compound	symmetry	case	theory	remark	result
NaSb2	Fd-3m	-	PBEsol+D3(BJ)	doubtful: it includes the strain energy of another functional's geometry	ΔH_f -0.08 eV atom⁻¹
MoSeTe	-	sheet, -3% uniaxial strain along a shortest lattice vector	PBE	-	avg. NN distance r_NN 2.595 angstrom; geometric thickness (center to center of the outermost atoms) 3.508 angstrom; shortest Se–neighbor distance in the first coordination shell 2.540 angstrom; longest center-to-vertex distance in the Se coordination polyhedron 2.563 angstrom; in-plane transverse strain 0.622 %
Pt6GeSb	I4mm	-	PBEsol	-	density of states N(E) averaged over approximately E_F ± 0.2 eV 0.692 states/eV per atom
YAgTe2	P-42_1m	+2% uniaxial strain along [110]	PBEsol	doubtful	average high-frequency dielectric constant 12.08; n_avg (long-wavelength limit, mean over directions) 3.475
CaCdGeP2	P6_3mc	-1% uniaxial strain along [11-20]	HSE06	-	computed minimum direct energy gap 0.489 eV
MgSb2O6	P-42_1m	-	HSE06	doubtful: it includes the strain energy of another functional's geometry	energy per atom referenced to the P42/mnm atomic arrangement 147.3 meV atom⁻¹
alpha-Ga2O3	R-3c	-	PBEsol	-	hole effective mass (harmonic mean over directions) 1.360 m_0
MnCoNi	I4mm	-	MACE-MPA-0 (machine-learned potential)	-	lowest zone-centre optic mode frequency (negative when imaginary) 125.0 cm^-1